At the mBEEF level, the (100) surface of Tl2HgSnTe4 (I-42m) (8.4 Å film) shows a conduction band minimum below the vacuum level of 4.37 eV.

According to HSE06 hybrid DFT, the YMoN3 (100) surface (Ama2) (film thickness 7.4 Å) has a conduction band minimum below the vacuum level of 2.25 eV.

At the HISS level, the (110) facet of iron(II) fluoride (FeF2) (C2/m) (film thickness 6.5 Å) (remark: not the ground state; doubtful: this k-mesh is coarse for a metal) shows a conduction band minimum below the vacuum level of 2.26 eV.

According to r2SCAN meta-GGA, a film with its surfaces parallel to the (11-20) planes of BaCdOS (~8 Å thick, indexed on the ordered crystal's axes, outermost Ba replaced by Sr) has a conduction band minimum below the vacuum level of 2.57 eV.